First-principles data

formula & space group & system & theory & remark & top zone-centre optical mode [cm-1] \\
\hline
cubic krypton & Pm-3n & under 3 GPa & r²SCAN+D3(BJ) & without LO-TO splitting & 151 \\